{"compound": "IrF₄/Ir(100) adsorption system", "method": "optB88-vdW//rev-vdW-DF2", "remark": "the same calculation in rev-vdW-DF2 missed its lab check on binding energies", "harmonic free energy of adsorption at 10 Pa (200 °C) [eV]": -1.80, "harmonic free energy of adsorption at 10 Pa (300 °C) [eV]": -1.53, "harmonic free energy of adsorption at 10 Pa (400 °C) [eV]": -1.26}